## a-InGaZnO4 obtained at a quenching rate of 3 K ps⁻¹, O atom (bonded to 1 In, 1 Ga and 1 Zn at 1.84 to 2.20 Å) (the higher in coupling of 2 such), defect-free, quenched sample 6
r2SCAN with semicore states results
remark: such values missed their lab check; a learned potential made the glass
quadrupole coupling C_Q of ¹⁷O: 5.35 MHz

## non-crystalline In–Ga–Zn oxide with [In]:[Ga]:[Zn] = 5:1:3, O atom (bonded to 2 In and 1 Ga; to 3 In and 1 Ga without the defect; 3.85 Å from the defect) at interstitial H (charge +1; as a hydroxyl; nearest metals In at 2.5 Å, Ga at 2.5 Å, Zn at 2.9 Å, In at 2.9 Å and In at 3.1 Å)
DFT (r2SCAN) results
remark: such values missed their lab check; a learned potential made the glass; includes a lasting rearrangement of the glass
quadrupole coupling C_Q of ¹⁷O: 3.60 MHz
field-gradient asymmetry η: 0.53

## amorphous In-Ga-Zn oxide (In:Ga:Zn = 3:1:1), O atom (bonded to 2 In and 2 Ga; 3.38 Å from the defect) at an O vacancy (charge +2; the missing O was bonded to 2 In and 1 Ga; nearest metals Ga at 1.7 Å, In at 2.1 Å, In at 2.3 Å, In at 3.2 Å and Ga at 3.3 Å)
DFT (r2SCAN) results
remark: such values missed their lab check; a learned potential made the glass
quadrupole coupling C_Q of ¹⁷O: -2.48 MHz
field-gradient asymmetry η: 0.69

## amorphous Ga-Zn oxide (Ga:Zn = 1:1), O atom (bonded to 2 Ga and 1 Zn; 3.99 Å from the defect) at interstitial H (charge -1; as H on metal; nearest metals Ga at 1.5 Å, Zn at 2.1 Å, Ga at 2.7 Å, Zn at 2.9 Å and Ga at 3.1 Å)
DFT (r2SCAN) results
remark: such values missed their lab check; a learned potential made the glass; usually not the lowest form at this charge
quadrupole coupling C_Q of ¹⁷O: 5.66 MHz
field-gradient asymmetry η: 0.35

## a-Ga2O3, O atom (bonded to 3 Ga; 3.71 Å from the defect) at an O vacancy holding two H (charge +2; as one H on metal and a hydroxyl; the missing O was bonded to 3 Ga; nearest metals Ga at 1.9 Å, Ga at 2.3 Å, Ga at 2.5 Å, Ga at 2.7 Å and Ga at 2.9 Å)
HSE06 on r2SCAN geometries results
remark: such values missed their lab check; a learned potential made the glass; the sign means little, as η is near 1
quadrupole coupling C_Q of ¹⁷O: 4.71 MHz

## non-crystalline In–Ga–Zn oxide with [In]:[Ga]:[Zn] = 1:2:1, O atom (bonded to 1 In and 2 Ga; 3.06 Å from the defect) at an O vacancy holding two H (charge +2; as one H on metal and a hydroxyl; the missing O was bonded to 2 Ga and 1 Zn; nearest metals Ga at 1.6 Å, Zn at 2.7 Å, Ga at 2.8 Å, Ga at 2.8 Å and Ga at 3.1 Å)
HSE06 on r2SCAN geometries results
remark: such values missed their lab check; a learned potential made the glass
quadrupole coupling C_Q of ¹⁷O: 5.03 MHz

## non-crystalline In–Ga–Zn oxide with [In]:[Ga]:[Zn] = 1:4:1, O atom (bonded to 2 Ga and 1 Zn; 2.89 Å from the defect) at an O vacancy holding one H (charge +1; as H on metal; the missing O was bonded to 1 In, 2 Ga and 1 Zn; nearest metals Ga at 1.8 Å, Zn at 2.1 Å, Ga at 2.3 Å, In at 2.4 Å and Ga at 3.5 Å)
LAK on r2SCAN geometries results
remark: such values missed their lab check; a learned potential made the glass
quadrupole coupling C_Q of ¹⁷O: 4.97 MHz

## amorphous In-Ga oxide (In:Ga = 2:1), O atom (bonded to 1 In and 2 Ga; 3.69 Å from the defect) at interstitial H (charge -1; as a hydroxyl; nearest metals In at 2.6 Å, In at 2.8 Å, In at 2.8 Å, In at 2.8 Å and Ga at 2.8 Å)
DFT (r2SCAN) results
remark: such values missed their lab check; a learned potential made the glass; metals trap two of the electrons, and in HSE06 such forms are almost never as stable as charge +1; includes a lasting rearrangement of the glass
quadrupole coupling C_Q of ¹⁷O: 5.84 MHz
field-gradient asymmetry η: 0.14

## amorphous In-Ga mixed oxide with a molar In-to-Ga ratio of 1:1, O atom (bonded to 2 In and 1 Ga; 2.96 Å from the defect) at an O vacancy with one H 3.7 Å away (charge -1; as H on metal; the missing O was bonded to 1 In and 2 Ga; the metals nearest to the vacant site are In at 1.5 Å, In at 2.0 Å, In at 2.4 Å, In at 3.3 Å and Ga at 3.3 Å)
LAK on r2SCAN geometries results
remark: such values missed their lab check; a learned potential made the glass; it may ionize in a larger cell; metals trap two of the electrons, and in HSE06 such forms are almost never as stable as charge +1
quadrupole coupling C_Q of ¹⁷O: 5.10 MHz

## non-crystalline In–Ga–Zn oxide with [In]:[Ga]:[Zn] = 2:3:1, O atom (bonded to 1 In, 1 Ga and 1 Zn at 1.84 to 2.09 Å), defect-free, quenched sample 8
LAK on r2SCAN geometries results
remark: such values missed their lab check; a learned potential made the glass
quadrupole coupling C_Q of ¹⁷O: 4.63 MHz

## amorphous Ga-Zn mixed oxide with a molar Ga-to-Zn ratio of 2:1, O atom (bonded to 3 Ga at 1.88 to 1.99 Å), defect-free, quenched sample 6
r2SCAN with semicore states results
remark: such values missed their lab check; a learned potential made the glass
quadrupole coupling C_Q of ¹⁷O: 4.84 MHz

## non-crystalline In–Ga–Zn oxide with [In]:[Ga]:[Zn] = 2:1:2, O atom (bonded to 1 In and 2 Zn at 1.93 to 2.10 Å), defect-free, quenched sample 7
LAK on r2SCAN geometries results
remark: such values missed their lab check; a learned potential made the glass
quadrupole coupling C_Q of ¹⁷O: -1.38 MHz

## non-crystalline In–Ga–Zn oxide with [In]:[Ga]:[Zn] = 1:3:2, O atom (bonded to 3 Ga and 1 Zn; to 2 Ga and 1 Zn without the defect; 2.45 Å from the defect) at interstitial H (charge -1; as H on metal; nearest metals Ga at 1.8 Å, Zn at 1.8 Å, Zn at 2.8 Å, In at 2.9 Å and Ga at 3.1 Å)
HSE06 on r2SCAN geometries results
remark: such values missed their lab check; a learned potential made the glass; usually not the lowest form at this charge
quadrupole coupling C_Q of ¹⁷O: 3.73 MHz

## non-crystalline In–Ga–Zn oxide with [In]:[Ga]:[Zn] = 10:1:1, O atom (bonded to 4 In; 3.53 Å from the defect) at interstitial H (charge +1; as a hydroxyl; nearest metals In at 2.8 Å, Zn at 2.8 Å, In at 2.9 Å, Ga at 3.4 Å and In at 3.7 Å)
DFT (r2SCAN) results
remark: such values missed their lab check; a learned potential made the glass; includes a lasting rearrangement of the glass
quadrupole coupling C_Q of ¹⁷O: 2.52 MHz
field-gradient asymmetry η: 0.16

## a-In2O3, O atom (bonded to 3 In; 2.81 Å from the defect) at an O vacancy holding two H (charge 0; as two H on metals; the missing O was bonded to 3 In; nearest metals In at 2.2 Å, In at 2.3 Å, In at 2.4 Å, In at 3.2 Å and In at 3.2 Å)
DFT (r2SCAN) results
remark: such values missed their lab check; a learned potential made the glass
quadrupole coupling C_Q of ¹⁷O: 6.29 MHz
field-gradient asymmetry η: 0.33

## amorphous Ga-Zn oxide (Ga:Zn = 1:2), O atom (bonded to 2 Ga and 2 Zn at 1.94 to 2.05 Å), defect-free, quenched sample 5
r2SCAN with semicore states results
remark: such values missed their lab check; a learned potential made the glass
quadrupole coupling C_Q of ¹⁷O: 3.01 MHz

## amorphous In-Zn mixed oxide with a molar In-to-Zn ratio of 5:1, O atom (bonded to 3 In at 2.04 to 2.20 Å), defect-free, quenched sample 5
r2SCAN with semicore states results
remark: such values missed their lab check; a learned potential made the glass
quadrupole coupling C_Q of ¹⁷O: 2.94 MHz

## non-crystalline In–Ga–Zn oxide with [In]:[Ga]:[Zn] = 1:3:6, O atom (bonded to 4 Zn; 3.41 Å from the defect) at an O vacancy (charge 0; the missing O was bonded to 1 Ga and 2 Zn; nearest metals Zn at 1.3 Å, Ga at 1.6 Å, Ga at 2.8 Å, Zn at 2.9 Å and Zn at 3.4 Å)
LAK on r2SCAN geometries results
remark: such values missed their lab check; a learned potential made the glass
quadrupole coupling C_Q of ¹⁷O: 2.81 MHz

## amorphous In-Ga oxide (In:Ga = 1:2), O atom (bonded to 1 In and 2 Ga at 1.83 to 2.18 Å) (the lower in coupling of 2 such), defect-free, quenched sample 8
LAK on r2SCAN geometries results
remark: such values missed their lab check; a learned potential made the glass
quadrupole coupling C_Q of ¹⁷O: 3.88 MHz

## amorphous Ga-Zn oxide (Ga:Zn = 5:1), O atom (bonded to 3 Ga at 1.85 to 1.99 Å), defect-free, quenched sample 5
r2SCAN with semicore states results
remark: such values missed their lab check; a learned potential made the glass
quadrupole coupling C_Q of ¹⁷O: 6.34 MHz

## non-crystalline In–Ga–Zn oxide with [In]:[Ga]:[Zn] = 3:1:2, O atom (bonded to 1 Ga and 3 Zn; 2.65 Å from the defect) at interstitial H (charge -1; as H on metal; nearest metals In at 1.8 Å, Zn at 2.0 Å, Ga at 2.7 Å, In at 2.8 Å and Zn at 2.9 Å)
LAK on r2SCAN geometries results
remark: such values missed their lab check; a learned potential made the glass; usually not the lowest form at this charge; includes a lasting rearrangement of the glass
quadrupole coupling C_Q of ¹⁷O: 3.78 MHz

## amorphous In-Ga-Zn oxide (In:Ga:Zn = 1:1:4), O atom (bonded to 1 In and 3 Zn at 1.95 to 2.08 Å), defect-free, quenched sample 5
r2SCAN with semicore states results
remark: such values missed their lab check; a learned potential made the glass
quadrupole coupling C_Q of ¹⁷O: -2.19 MHz

## amorphous In-Ga oxide (In:Ga = 3:1), O atom (bonded to 3 In; 2.55 Å from the defect) at an O vacancy with one H 2.3 Å away (charge -1; as H on metal; the missing O was bonded to 4 In; the metals nearest to the vacant site are Ga at 1.6 Å, In at 2.2 Å, In at 2.3 Å, In at 2.6 Å and In at 3.7 Å)
HSE06 on r2SCAN geometries results
remark: such values missed their lab check; a learned potential made the glass; it may ionize in a larger cell; metals trap two of the electrons, and in HSE06 such forms are almost never as stable as charge +1
quadrupole coupling C_Q of ¹⁷O: 5.11 MHz

## non-crystalline In–Ga–Zn oxide with [In]:[Ga]:[Zn] = 4:1:1, O atom (bonded to 3 In and 1 Zn; 3.20 Å from the defect) at interstitial H (charge -1; as H on metal; nearest metals Zn at 1.7 Å, In at 1.9 Å, In at 3.1 Å, Zn at 3.2 Å and In at 3.2 Å)
HSE06 on r2SCAN geometries results
remark: such values missed their lab check; a learned potential made the glass; usually not the lowest form at this charge
quadrupole coupling C_Q of ¹⁷O: 2.37 MHz